DFT results

Task: estimate the r²SCAN+rVV10//rev-vdW-DF2 result for AlH(CH3)Cl* → AlHCl* + CH3* on Al/Co-terminated CoAl(110) (remark: the same calculation in rev-vdW-DF2 missed its lab check; no saddle, as the path falls straight to the products; the slab's lower magnetic state isn't used).
Answer: energy barrier of the proposed pathway from the adsorbed reactant 0.10 eV and barrier along the proposed path, relative to the gas-phase reactant -2.94 eV